HSE06-D3(BJ)//r²SCAN+rVV10 run on α-cristobalite SiO2(101) with 4.9 single silanols per nm², etch step (*O)2GeF2 + HCl(g) → (*O)GeClF2 + *OH (HCl breaking the Ge-O back bond; once the site has reacted with 1 HF; Ge in place of the reacting Si atom), 1.63 nm² cell (remark: r2SCAN+rVV10 missed its lab check on barriers) finished: activation barrier (from the adsorbed state) = 1.09 eV, transition-state energy (relative to the separated reactants) = 0.68 eV, reverse barrier = 1.15 eV
r²SCAN+rVV10 run on H-terminated Si(001)-(2×1) under +1.5% in-plane strain, reaction SiH2(g) + H* → SiH3* (insertion in a surface bond) at a surface Si atom, 2.44 nm² cell (remark: not checked against measurements; no saddle was found) finished: activation barrier (from the start of the path) = 0.00 eV